First-principles data

tetragonal BiCoO3 (P4mm) by r²SCAN+U → theoretical density 7.95 g cm⁻³, energy relative to competing phases 42 meV per atom
Mn2GaB2 (#65) by DFT (r2SCAN) → theoretical density 6.72 g cm⁻³, cohesive energy E_c 4.62 eV per atom, total DOS at the Fermi energy 0.294 per eV per atom